DFT results

HCO adsorbed on the Ru(0001) surface at an ethylbenzene precoverage of 1.3 nm⁻² (1.59 nm² cell, PhEt: ethylbenzene) was studied in rev-vdW-DF2 (remark: this method missed its lab check on clean surfaces; an adsorbed state may be short-lived), where its ΔEf (vs. CH4(g), H2O(g), H2(g)) equals 1.00 eV.
Within optB88-vdW//rev-vdW-DF2, SiClOC(CH3)(CHC(CH3)(O)) on NiSi(111), mixed Ni/Si termination (remark: the same calculation in rev-vdW-DF2 missed its lab check) is found to have a formation energy relative to CH4(g), H2O(g), SiH4(g), HCl(g) and H2(g) of 1.55 eV.
Within HSE06 (relaxed in HSE06), F on O's site in amorphous In-Zn oxide (In:Zn = 5:1) (at an O site originally bonded to In at 2.09 Å, In at 2.10 Å, In at 2.16 Å, Fermi level at the conduction band minimum, against ½F2 and ½O2) (remark: a learned potential made the glass; not checked against measurements; one site in one model; may include the glass's own relaxation) is found to have a defect formation energy, q = +1 of -1.28 eV.
Within RPBE//rev-vdW-DF2, CH2C adspecies on the Si termination of C54 TiSi2(111) (remark: the same calculation in rev-vdW-DF2 missed its lab check) is found to have a formation energy relative to CH4(g) and H2(g) of 3.02 eV.
Within rev-vdW-DF2, Mo(PF3)2/β-Mo2N(001) (mixed Mo/N termination) (remark: this method missed its lab check; some starts fell apart, so it may be short-lived) is found to have a formation energy taking Mo(s), HF(g), PH3(g) and H2(g) as the reference states of -4.40 eV.
CCHCHCHCCC adsorbed on Al/Co-terminated CoAl(110) was studied in RPBE//rev-vdW-DF2 (remark: the same calculation in rev-vdW-DF2 missed its lab check), where its formation energy relative to CH4(g) and H2(g) equals 10.94 eV.
N_O in amorphous In-Ga-Zn-O (In:Ga:Zn = 2:1:3) (O site originally coordinated by Zn (1.89 Å) and two In (2.05, 2.12 Å), EF at the CBM, referenced to ½N2 and ½O2) was studied in HSE06 (remark: a learned potential made the glass; not checked against measurements, and a related check on crystals missed; a single hole may be bound too weakly; one site in one model), where its defect formation energy, q = 0 equals 4.62 eV.
low-density amorphous InGaZnO4 (mass density 5.53 g/cm³) containing an F_i defect (fluoride site at q = -1, bond lengths F–Zn 1.98 Å and F–In 2.09 Å, EF at the CBM, referenced to ½F2) was studied in r²SCAN (remark: a learned potential made the glass; not checked against measurements; one site in one model), where its defect formation energy, q = -1 equals -3.63 eV.